formula	space group	case	functional	result
GeNiPtSi	P2₁/m	(0 1 0) surface plane, 7.1 Å film	SevenNet-l3i5 (machine-learned potential)	surface energy per unit area 1.23 J/m^2
Fe₂NiW₂	Cmmm	-	DFT (PBEsol)	density of states N(E) averaged over approximately EF ± 0.4 eV 1.017 states/eV per atom